According to SevenNet-l3i5+D3(BJ) (machine-learned potential), ZnGa2GeO6 (#164) has a shear modulus (Hill average) of 41.65 GPa, a Young's modulus (Hill average) of 108.1 GPa, an elastic constant C11 of 243.4 GPa, an elastic constant C12 of 119.7 GPa, an elastic constant C13 of 37.45 GPa and an elastic constant C33 of 83.18 GPa. At the SevenNet-l3i5 (machine-learned potential) level, Ti2MnCdC (titanium manganese cadmium carbide) (#123) shows a shear modulus (Hill average) of 52.63 GPa, a Young's modulus (Hill average) of 140.8 GPa, an elastic constant C11 of 254.9 GPa, an elastic constant C12 of 66.72 GPa, an elastic constant C13 of 112.8 GPa and an elastic constant C33 of 204.8 GPa. At the PET-MAD-S 1.6 (machine-learned potential) level, ScSiGe (Cmcm) shows a shear modulus (Hill average) of 42.92 GPa, a Young's modulus (Hill average) of 110.3 GPa, a Poisson's ratio (Hill average) of 0.285, a longitudinal speed of sound in a polycrystal of 5.577 km/s, a transverse speed of sound in a polycrystal of 3.060 km/s and an elastic Debye temperature of 390.5 K. At the r2SCAN level, Ba2PbS3 (barium lead sulfide) (#164) shows a shear modulus (Hill average) of 26.29 GPa, a Young's modulus (Hill average) of 66.85 GPa, an elastic constant C11 of 81.45 GPa, an elastic constant C12 of 27.47 GPa and an elastic constant C13 of 37.15 GPa. According to HSE06, Co3PtAl4 (Pmmm) has a shear modulus (Hill average) of 127.1 GPa, a Young's modulus (Hill average) of 315.0 GPa, a Poisson's ratio (Hill average) of 0.239, a longitudinal speed of sound in a polycrystal of 6.685 km/s, a transverse speed of sound in a polycrystal of 3.913 km/s and an elastic Debye temperature of 564.2 K. According to PET-OMat-S (machine-learned potential), VRuCoPt intermetallic (#47) has a shear modulus (Hill average) of 151.7 GPa, a Young's modulus (Hill average) of 374.0 GPa, a Poisson's ratio (Hill average) of 0.233, a longitudinal speed of sound in a polycrystal of 5.829 km/s, a transverse speed of sound in a polycrystal of 3.440 km/s and an elastic Debye temperature of 480.7 K. At the r2SCAN level, MgP2 (magnesium phosphide) (#64) shows a shear modulus (Hill average) of 45.27 GPa, a Young's modulus (Hill average) of 111.5 GPa, a Poisson's ratio (Hill average) of 0.231, a longitudinal speed of sound in a polycrystal of 7.112 km/s and a transverse speed of sound in a polycrystal of 4.207 km/s. According to PET-OMat-S (machine-learned potential), Ta3VMoC5 (tantalum vanadium molybdenum carbide) (#8) has a shear modulus (Hill average) of 176.8 GPa, a Young's modulus (Hill average) of 445.1 GPa, a Poisson's ratio (Hill average) of 0.259, a longitudinal speed of sound in a polycrystal of 6.838 km/s, a transverse speed of sound in a polycrystal of 3.900 km/s and an elastic Debye temperature of 585.4 K. At the PET-OMAD-S (machine-learned potential) level, LuLiSn2 intermetallic (#129) shows a shear modulus (Hill average) of 27.15 GPa, a Young's modulus (Hill average) of 69.37 GPa, an elastic constant C11 of 85.79 GPa, an elastic constant C12 of 57.46 GPa, an elastic constant C13 of 33.99 GPa and an elastic constant C33 of 61.94 GPa. According to MACE-MPA-0 (machine-learned potential), Pb2CoPO6 (#225) has a shear modulus (Hill average) of 40.38 GPa, a Young's modulus (Hill average) of 110.7 GPa, an elastic constant C11 of 163.6 GPa, an elastic constant C12 of 131.7 GPa, an elastic constant C44 of 73.82 GPa and a Poisson's ratio (Hill average) of 0.370. At the PBEsol level, Hg3STe2 (#156) (on the lattice of Cd3STe2) shows a shear modulus (Hill average) of 12.19 GPa, a Young's modulus (Hill average) of 33.78 GPa, an elastic constant C11 of 65.48 GPa, an elastic constant C12 of 43.49 GPa, an elastic constant C13 of 36.05 GPa and an elastic constant C33 of 82.34 GPa. At the MACE-MPA-0+D3(BJ) (machine-learned potential) level, C7H8O2Te (#2) (remark: doubtful: it relaxed to a cell whose proportions differ from the given one's by over 8%) shows a shear modulus (Hill average) of 5.06 GPa, a Young's modulus (Hill average) of 13.54 GPa and a Poisson's ratio (Hill average) of 0.337. According to MACE-MPA-0 (machine-learned potential), BaAuGe3 (barium gold germanide) (#107) has a shear modulus (Hill average) of 23.30 GPa, a Young's modulus (Hill average) of 62.04 GPa, an elastic constant C11 of 90.48 GPa, an elastic constant C12 of 51.51 GPa, an elastic constant C13 of 44.97 GPa and an elastic constant C33 of 88.38 GPa. According to MACE-MPA-0 (machine-learned potential), Ti2Ni2In (P4/mbm) has a shear modulus (Hill average) of 46.78 GPa, a Young's modulus (Hill average) of 124.2 GPa, an elastic constant C11 of 170.2 GPa, an elastic constant C12 of 86.22 GPa, an elastic constant C13 of 95.99 GPa and an elastic constant C33 of 182.3 GPa. At the PET-OMAD-S (machine-learned potential) level, V2Ti3Si4 (vanadium titanium silicide) (#14) shows a shear modulus (Hill average) of 95.02 GPa, a Young's modulus (Hill average) of 236.4 GPa, a Poisson's ratio (Hill average) of 0.244, a longitudinal speed of sound in a polycrystal of 7.740 km/s, a transverse speed of sound in a polycrystal of 4.505 km/s and an elastic Debye temperature of 615.9 K. According to Stillinger-Weber (force field), Zn3STe2 (#44) has a shear modulus (Hill average) of 31.99 GPa, a Young's modulus (Hill average) of 85.17 GPa, a Poisson's ratio (Hill average) of 0.331, a longitudinal speed of sound in a polycrystal of 4.907 km/s, a transverse speed of sound in a polycrystal of 2.466 km/s and an elastic Debye temperature of 280.0 K. According to PET-MAD-S 1.6 (machine-learned potential), ScInTe2 (scandium indium telluride) (#164) has a shear modulus (Hill average) of 20.20 GPa, a Young's modulus (Hill average) of 49.34 GPa, an elastic constant C11 of 54.09 GPa, an elastic constant C12 of 12.56 GPa, an elastic constant C13 of 19.48 GPa and an elastic constant C33 of 54.59 GPa. According to PET-OMAD-S (machine-learned potential), La2CuSi2 (lanthanum copper silicide) (#12) has a shear modulus (Hill average) of 52.51 GPa, a Young's modulus (Hill average) of 127.5 GPa, a Poisson's ratio (Hill average) of 0.214, a longitudinal speed of sound in a polycrystal of 4.866 km/s, a transverse speed of sound in a polycrystal of 2.934 km/s and an elastic Debye temperature of 346.6 K. According to r2SCAN, CuInBr4 (copper indium bromide) (#82) has a shear modulus (Hill average) of 6.20 GPa, a Young's modulus (Hill average) of 15.42 GPa, an elastic constant C11 of 13.76 GPa, an elastic constant C12 of 4.91 GPa and an elastic constant C13 of 9.66 GPa. According to MACE-MPA-0 (machine-learned potential), WMnFeAl intermetallic (#216) has a shear modulus (Hill average) of 86.78 GPa, a Young's modulus (Hill average) of 229.8 GPa, an elastic constant C11 of 300.2 GPa, an elastic constant C12 of 176.6 GPa, an elastic constant C44 of 109.0 GPa and a Poisson's ratio (Hill average) of 0.324. According to PET-OMAD-S (machine-learned potential), Cu2HgSnSeS2Te (#8) has a shear modulus (Hill average) of 18.96 GPa, a Young's modulus (Hill average) of 51.53 GPa, a Poisson's ratio (Hill average) of 0.359, a longitudinal speed of sound in a polycrystal of 3.698 km/s, a transverse speed of sound in a polycrystal of 1.735 km/s and an elastic Debye temperature of 202.6 K. At the PET-MAD-S 1.6 (machine-learned potential) level, Rb2NbSeCl5 (I4mm) shows a shear modulus (Hill average) of 7.74 GPa, a Young's modulus (Hill average) of 19.78 GPa, an elastic constant C11 of 27.80 GPa, an elastic constant C12 of 5.89 GPa, an elastic constant C13 of 11.46 GPa and an elastic constant C33 of 20.65 GPa. At the MACE-MPA-0 (machine-learned potential) level, V7Co intermetallic (#200) shows a shear modulus (Hill average) of 50.35 GPa, a Young's modulus (Hill average) of 136.4 GPa, an elastic constant C11 of 243.8 GPa, an elastic constant C12 of 112.1 GPa, an elastic constant C44 of 42.02 GPa and a Poisson's ratio (Hill average) of 0.354. According to PET-OMAD-S+D3(BJ) (machine-learned potential), AlOBr (#59) has a shear modulus (Hill average) of 41.63 GPa, a Young's modulus (Hill average) of 101.6 GPa and a Poisson's ratio (Hill average) of 0.221. At the SevenNet-l3i5+D3(BJ) (machine-learned potential) level, LiSb3O4Br2 (Amm2) (on the lattice of LiSb3O4Cl2) shows a shear modulus (Hill average) of 30.65 GPa, a Young's modulus (Hill average) of 81.07 GPa, a Poisson's ratio (Hill average) of 0.323, a longitudinal speed of sound in a polycrystal of 4.368 km/s, a transverse speed of sound in a polycrystal of 2.236 km/s and an elastic Debye temperature of 295.0 K. According to SevenNet-l3i5 (machine-learned potential), Y3Pt2AuIn3 intermetallic (#189) has a shear modulus (Hill average) of 22.53 GPa, a Young's modulus (Hill average) of 62.40 GPa, an elastic constant C11 of 134.3 GPa, an elastic constant C12 of 90.89 GPa, an elastic constant C13 of 75.71 GPa and an elastic constant C33 of 90.48 GPa. At the PET-OMAD-S (machine-learned potential) level, Sc8TiP6 (scandium titanium phosphide) (#148) (at 1.5 GPa) shows a shear modulus (Hill average) of 42.76 GPa, a Young's modulus (Hill average) of 108.3 GPa, an elastic constant C11 of 136.3 GPa, an elastic constant C12 of 58.65 GPa, an elastic constant C13 of 54.80 GPa and an elastic constant C33 of 97.82 GPa. According to GFN1-xTB (tight binding), Ga4SbN3 (#186) has a shear modulus (Hill average) of 33.04 GPa, a Young's modulus (Hill average) of 86.90 GPa, an elastic constant C11 of 117.8 GPa, an elastic constant C12 of 52.77 GPa, an elastic constant C13 of 57.40 GPa and an elastic constant C33 of 136.3 GPa. According to PET-MAD-S 1.6 (machine-learned potential), Sc4Te3Se (Pm-3m) (Imma order with 50% unlike pairs) has a shear modulus (Hill average) of 31.98 GPa, a Young's modulus (Hill average) of 83.49 GPa, a highest zone-centre vibration of the computed cell of 226.0 cm⁻¹, an energy relative to the Cmmm order of 40.92 meV/atom, a Poisson's ratio (Hill average) of 0.305 and a longitudinal speed of sound in a polycrystal of 4.559 km/s. At the PET-OMat-S (machine-learned potential) level, V2Mo2O7 (vanadium molybdenum oxide) (#12) (remark: doubtful: it relaxed to a cell whose proportions differ from the given one's by over 8%) shows a shear modulus (Hill average) of 34.73 GPa, a Young's modulus (Hill average) of 94.91 GPa, a Poisson's ratio (Hill average) of 0.366, a longitudinal speed of sound in a polycrystal of 6.074 km/s, a transverse speed of sound in a polycrystal of 2.788 km/s and an elastic Debye temperature of 390.8 K. At the MACE-MPA-0 (machine-learned potential) level, SrLa2SnO6 (strontium lanthanum tin oxide) (#146) shows a shear modulus (Hill average) of 43.04 GPa, a Young's modulus (Hill average) of 113.0 GPa, an elastic constant C11 of 189.2 GPa, an elastic constant C12 of 99.06 GPa, an elastic constant C13 of 62.98 GPa and an elastic constant C33 of 118.7 GPa. At the MACE-MPA-0 (machine-learned potential) level, MoRu2Ni intermetallic (#123) shows a shear modulus (Hill average) of 127.9 GPa, a Young's modulus (Hill average) of 334.3 GPa, an elastic constant C11 of 434.1 GPa, an elastic constant C12 of 209.6 GPa, an elastic constant C13 of 233.3 GPa and an elastic constant C33 of 376.4 GPa.